Simulation summary

AlB5N6 (space group #189) | GW (G₀W₀@PBE) | calculated lowest direct bandgap: 5.428 eV
La3BiO4Cl4 (space group #107) | vdW-DF-C09 | directionally averaged hole effective mass (harmonic mean): 2.181 m_e
Nb3Sn (space group #221) | GGA-PBEsol (remark: doubtful) | Fermi-surface average of v_F: 3.010 10⁵ m/s
LaAsTe3 (space group P21/m), +3% uniaxial strain along [100] | LDA | elastic strain energy: 8.232 meV/atom | σ_uniaxial (tensile > 0): 2.844 GPa
ordered Al2S1.5Se1.5 (space group #10) | PBE+D3(BJ) (remark: doubtful) | m_e*: 0.29 m_e
Ga6PAs2Sb3 (space group #6), [001] axis strained uniaxially by -1.5% | GGA-PBE | elastic strain energy: 1.876 meV/atom | σ_uniaxial (tensile > 0): -1.438 GPa
SrHfS3 (space group P3m1) | GGA-PBEsol | E_f: -1.65 eV per atom
HfO2 (space group #137), [001] axis strained uniaxially by +2% | GGA-PBEsol | a: 3.557 angstrom | c lattice constant: 5.248 angstrom | crystallographic density D_x: 10.53 g cm⁻³ | nearest-neighbor distance averaged over all atoms: 2.059 angstrom | shortest Hf nearest-neighbour distance: 2.059 angstrom | distance from hafnium to the furthest atom in its first coordination sphere: 2.059 angstrom; vs experimental value: unstrained HfO2 (phase not stated): density = 10.108 g/cm³ (X-ray diffraction)
Sr2HfSnO6 (space group #225) | PET-OMat-S (machine-learned potential) (remark: without LO-TO splitting) | highest optical phonon frequency at Γ: 813 cm⁻¹
BC2N (space group P2221), -0.8% biaxial strain in the (010) plane | PBE0 | calculated energy gap: 4.12 eV; vs experimental value: unstrained BC2N (phase not stated): band gap = 2.0 eV
Mo5Ag (space group P2/m) | GGA-PBE | shortest Ag nearest-neighbour distance: 2.702 angstrom | distance from silver to the furthest atom in its first coordination sphere: 3.314 angstrom
NaSb (space group #123), fixed NaBi cell | GGA-PBEsol (remark: without LO-TO splitting) | highest optical phonon frequency at Γ: 150 cm⁻¹
PtS2 (space group #205) | rVV10 | isotropic aggregate V_S: 2.263 km s⁻¹ | Debye temperature from elastic wave velocities: 290.6 K
CuSbPCl (space group #156) | PBE+D3(BJ) | cell volume per atom: 20.4 Å^3/atom
ordered CdZr0.5Hf0.5O3 (space group #123), fixed Cd2ZrTiO6 cell | LDA (remark: doubtful) | density of electronic states g(E) within roughly 0.2 eV on either side of the Fermi level: 0.057 states/eV per atom
LiHTaNbO6 (space group R3) | GGA-PBEsol | calculated lowest direct bandgap: 3.247 eV
LuY (space group #221) | GGA-PBE | density of electronic states g(E) within roughly 0.2 eV on either side of the Fermi level: 2.136 states/eV per atom | Fermi-surface average of v_F: 2.612 10⁵ m/s | relative energy vs. the P-6m2 polymorph: 111.2 meV/atom
MoVSe4 (space group P-6m2) | rev-vdW-DF2 | a: 3.310 angstrom | c lattice constant: 12.81 angstrom | crystallographic density D_x: 6.318 g cm⁻³ | nearest-neighbor distance averaged over all atoms: 2.515 angstrom
ordered W0.5Mo0.5S0.75Te1.25 (space group #6), (001)-plane biaxial strain: -2.4% | rev-vdW-DF2 | distance from tellurium to the furthest atom in its first coordination sphere: 2.737 angstrom | lattice strain perpendicular to the (001) planes: 1.219 %
Mg2TiSiO6 (space group #146), (10-10)-plane biaxial strain: +1.6% | mBJ | m_e*: 3.66 m_e
CrNbS4 (space group #65), -2.25% biaxial strain in (001), no Poisson relaxation | GGA-PBEsol | nearest-neighbor distance averaged over all atoms: 2.287 angstrom | shortest Cr nearest-neighbour distance: 2.257 angstrom | distance from chromium to the furthest atom in its first coordination sphere: 2.283 angstrom
alpha-quartz SiO2 (space group P3221), -1.5% uniaxial strain along [1-100] | Tersoff (force field) | elastic strain energy: 0.762 meV/atom | σ_uniaxial (tensile > 0): -1.166 GPa
ordered Ga0.5Al0.5N (space group #156), +2.4% biaxial strain in (0001), no Poisson relaxation | GGA-PBEsol (remark: without LO-TO splitting) | highest optical phonon frequency at Γ: 733 cm⁻¹
LaAg (space group #221) | LDA | density of electronic states g(E) within roughly 0.2 eV on either side of the Fermi level: 1.077 states/eV per atom | Fermi-surface average of v_F: 4.728 10⁵ m/s